DFT results

Crystal & Case & Functional & Remark & Result \\
\hline
Hf-doped SrZrO3 perovskite (6 Hf replacing Zr per 8 f.u.) & one SQS supercell relaxed to zero stress, P21/m symmetry, a_pc ≤ b_pc ≤ c_pc, monodomain, fixed-strain response at T = 0 K & r2SCAN+rVV10 with PBEsol's Born charges and ε∞ & this method missed its lab check & Tr(ε_static)/3 29.0; static relative permittivity along the a axis 29.9; static ε_r along b 28.4; static relative permittivity along the c axis 28.7 \\
P21/c monoclinic phase of HfO2 with Si dopants on 3.12% of cation sites and Ce co-dopants on 3.12% & zero stress, one Hf30SiCeO64 special quasirandom structure (SQS) & HSE06 hybrid DFT & - & ⟨ε^S⟩, static relative permittivity 17.3; lowest principal static dielectric constant at constant strain 14.8; second-largest principal static permittivity at constant strain 17.4; largest principal low-frequency dielectric constant, clamped (fixed strain) 19.6 \\
perovskite cell of 8 BaTiO3 units with co-substitution of 1 Ba by Ca and 1 Ti by Hf & one SQS supercell relaxed to zero stress, R3m symmetry, a_pc ≤ b_pc ≤ c_pc, monodomain, fixed-strain response at T = 0 K & DFT-LDA & the same calculation in r2SCAN+rVV10 missed its lab check; the cell is polar, so this may be a frozen ferroelectric's response & Tr(ε_static)/3 76.2; static relative permittivity along the a axis 76.2; static ε_r along b 76.2; static relative permittivity along the c axis 76.2 \\
rock-salt CaO with 1 Be for Ca in 16 formula units & stress-free, space group R3m, pseudocubic axes a ≤ b ≤ c, single domain at 0 K and fixed strain & DFT-LDA & the same calculation in r2SCAN+rVV10 missed its lab check & Tr(ε_static)/3 13.8; static relative permittivity along the a axis 13.8; static ε_r along b 13.8; static relative permittivity along the c axis 13.8 \\
(Be, Sb) co-doped anatase TiO2 (1 Be_Ti + 2 Sb_Ti in 16 f.u.) & most stable configuration found, cell and ions fully relaxed, P1 symmetry, ideal anatase axes (a ≤ b), single-domain response at fixed strain, T = 0 K & DFT-LDA & the same calculation in r2SCAN+rVV10 missed its lab check; the cell is polar, so this may be a frozen ferroelectric's response & Tr(ε_static)/3 33.9; static relative permittivity along the a axis 43.9; static ε_r along b 36.3; static relative permittivity along the c axis 21.6 \\
Ce-doped tetragonal ZrO2 (P42/nmc, 12.5% cation substitution) with dopants sequentially filling adjacent cation planes perpendicular to the a axis of the polar phase & variable-cell relaxation to zero stress, Zr28Ce4O64 supercell & GGA-PBEsol & the same calculation in r2SCAN+rVV10 missed its lab check & ⟨ε^S⟩, static relative permittivity 52.3; lowest principal static dielectric constant at constant strain 21.9; second-largest principal static permittivity at constant strain 66.6; largest principal low-frequency dielectric constant, clamped (fixed strain) 68.4 \\
HfO2 in the tetragonal P42/nmc phase with 9.38% aluminum and 9.38% vanadium substitution on the cation sublattice & zero stress, one Hf26Al3V3O64 special quasirandom structure (SQS) & r2SCAN meta-GGA & the same calculation in r2SCAN+rVV10 missed its lab check; the tetragonal cell is distorted, and is tetragonal only on average & ⟨ε^S⟩, static relative permittivity 26.7; lowest principal static dielectric constant at constant strain 17.6; second-largest principal static permittivity at constant strain 25.5; largest principal low-frequency dielectric constant, clamped (fixed strain) 36.9 \\
TiO2 in the rutile structure with Ti partially replaced by Bi and Ta (1 and 1, respectively, in 16 formula units) & stress-free P1 phase, most stable arrangement tested, ideal rutile frame with a ≤ b, single-domain state at fixed strain and 0 K & r2SCAN+rVV10 with PBEsol's Born charges and ε∞ & this method missed its lab check; the rutile cell can't hold a distortion that may lower it; a very soft mode makes the permittivity uncertain along one axis; functionals disagree on how polar it is; the cell is polar, so this may be a frozen ferroelectric's response; undoped rutile TiO2 comes out much too soft & Tr(ε_static)/3 302; static relative permittivity along the a axis 195; static ε_r along b 204; static relative permittivity along the c axis 510 \\
(Mg, Sb) co-doped anatase TiO2 (4 Mg_Ti + 8 Sb_Ti in 12 f.u.) & most stable arrangement identified, unstressed, Cm (No. 8), ideal anatase frame with a ≤ b, mechanically clamped monodomain at 0 K & DFT-LDA & the same calculation in r2SCAN+rVV10 missed its lab check & Tr(ε_static)/3 9.14; static relative permittivity along the a axis 9.45; static ε_r along b 9.73; static relative permittivity along the c axis 8.24 \\
perovskite SrZrO3 with 1 Y for Zr and 1 interstitial H in 8 formula units & lowest arrangement found, stress-free, space group P1, pseudocubic axes a ≤ b ≤ c, single domain at 0 K and fixed strain & r2SCAN+rVV10 with PBEsol's Born charges and ε∞ & this method missed its lab check; the cell is polar, so this may be a frozen ferroelectric's response & Tr(ε_static)/3 33.6; static relative permittivity along the a axis 32.9; static ε_r along b 32.4; static relative permittivity along the c axis 35.4 \\
tetragonal (P42/nmc) HfO2 with La on 6.25% of the cation sites and compensating vacancies on 1.56% of the O sites, with the dopants filling adjacent cation planes in turn, normal to the polar phase's b axis & stress-free, Hf30La2O63 cell & r2SCAN meta-GGA & the same calculation in r2SCAN+rVV10 missed its lab check; the tetragonal cell is distorted, and is tetragonal only on average & ⟨ε^S⟩, static relative permittivity 28.3; lowest principal static dielectric constant at constant strain 23.9; second-largest principal static permittivity at constant strain 28.1; largest principal low-frequency dielectric constant, clamped (fixed strain) 32.8 \\
polar orthorhombic (Pca21) Hf0.25Zr0.75O2 with Sr on 6.25% of the cation sites and compensating vacancies on 3.12% of the O sites & stress-free, one quasi-random Zr23Hf7Sr2O62 cell & DFT-LDA & - & ⟨ε^S⟩, static relative permittivity 24.1; static dielectric constant along the long a axis at fixed strain 21.2; static dielectric constant along b at fixed strain 24.6; κ along the polar axis c (static, fixed strain) 26.6 \\
aluminum- and yttrium-doped Pca2_1 HfO2 with the two dopants on 3.12% and 3.12% of the cation sites respectively and 1.56% of the O sites vacant for charge compensation & zero stress, one Hf30AlYO63 special quasirandom structure (SQS) & GGA-PBEsol & - & ⟨ε^S⟩, static relative permittivity 22.4; static dielectric constant along the long a axis at fixed strain 19.4; static dielectric constant along b at fixed strain 24.4; κ along the polar axis c (static, fixed strain) 23.3 \\
monoclinic P21/c Hf0.25Zr0.75O2 with 12.5% cation-site La doping and 3.12% of O sites vacant for charge compensation & zero stress, one Zr21Hf7La4O62 special quasirandom structure (SQS) & GGA-PBEsol & - & ⟨ε^S⟩, static relative permittivity 21.1; lowest principal static dielectric constant at constant strain 18.2; second-largest principal static permittivity at constant strain 21.7; largest principal low-frequency dielectric constant, clamped (fixed strain) 23.5 \\